Simulation summary

| crystal | symmetry | functional | result |
|---|---|---|---|
| monoclinic Mg₃InSn₂ | No. 15 | r2SCAN meta-GGA | electrons per atom (filled shells, Sn 5p) 3.4; band centre from the Fermi level (filled shells, Sn 5p) -2.69 eV |
| orthorhombic RbNa₂Sn₂Br₇ | No. 44 | r2SCAN+rVV10 | electrons per atom (filled shells, Rb 4p) 6.0; band centre from the valence band top (filled shells, Rb 4p) -11.62 eV; electrons per atom (filled shells, Sn 5s) 1.9; band centre from the valence band top (filled shells, Sn 5s) -5.95 eV; electrons per atom (filled shells, Sn 5p) 1.5; electrons per atom (filled shells, Br 4p) 5.5 |
| orthorhombic LaYGa₂ | No. 38 | r2SCAN meta-GGA | electrons per atom (filled shells, La 5d) 2.1; band centre from the Fermi level (filled shells, La 5d) -1.53 eV; electrons per atom (filled shells, La 4f) 0.1; band centre from the Fermi level (filled shells, La 4f) -1.01 eV; electrons per atom (filled shells, Y 4d) 1.8; band centre from the Fermi level (filled shells, Y 4d) -1.51 eV |
| MnPd8Au2 | C2/m | r2SCAN meta-GGA | electrons per atom (filled shells, Mn 3d) 5.4; band centre from the Fermi level (filled shells, Mn 3d) -2.76 eV; electrons per atom (filled shells, Pd 4d) 9.3; band centre from the Fermi level (filled shells, Pd 4d) -2.40 eV; electrons per atom (filled shells, Au 5d) 9.7; band centre from the Fermi level (filled shells, Au 5d) -4.03 eV |
| V5Fe3 | P4/mmm | r2SCAN meta-GGA | electrons per atom (filled shells, V 3d) 4.0; band centre from the Fermi level (filled shells, V 3d) -2.00 eV; electrons per atom (filled shells, Fe 3d) 6.7; band centre from the Fermi level (filled shells, Fe 3d) -2.97 eV |
| GeSe | R3m | r2SCAN meta-GGA | electrons per atom (filled shells, Ge 4s) 1.9; band centre from the valence band top (filled shells, Ge 4s) -7.27 eV; electrons per atom (filled shells, Ge 4p) 2.0; electrons per atom (filled shells, Se 4p) 4.3; band centre from the valence band top (filled shells, Se 4p) -3.59 eV |
| triclinic C₈H₂₀Ga₂O₂ | No. 2 | r2SCAN+rVV10 | electrons per atom (filled shells, C 2p) 3.3; band centre from the valence band top (filled shells, C 2p) -3.55 eV; electrons per atom (filled shells, O 2p) 4.5; band centre from the valence band top (filled shells, O 2p) -3.94 eV |
| triclinic Cu₇O₄(TeO₄)₂(SO₄)₂ | No. 2 | r2SCAN meta-GGA | electrons per atom (filled shells, Cu 3d) 9.0; band centre from the Fermi level (filled shells, Cu 3d) -3.11 eV; electrons per atom (filled shells, Te 5s) 1.4; band centre from the Fermi level (filled shells, Te 5s) -9.08 eV; electrons per atom (filled shells, Te 5p) 1.8; band centre from the Fermi level (filled shells, Te 5p) -4.93 eV |